Calculated properties

Within r2SCAN+U, CsCuF4 (I4/mcm) is found to have a calculated density of 3.85 g/cm3 and an E_compound − E_competing phases of 59 meV/atom.
Fe3CoGe2 (P3m1) was studied in r2SCAN+rVV10, where its V/N equals 12.0 Å³/atom.
Within r2SCAN+U, KFe2Ge4O11(OH) (P-1) is found to have a formation energy of -1.81 eV per atom.
Within r²SCAN, In2RuO5 (P-3c1) (remark: the magnetic order is undecided) is found to have a largest atomic magnetic moment of 1.17 μ_B, a spontaneous magnetization of 0.25 T, an abs((N_↑ − N_↓)/(N_↑ + N_↓)) at EF of 100 % and a magnetic energy difference ΔE = E_other − EFM (lowest-energy other order) of 0.0 meV per magnetic atom.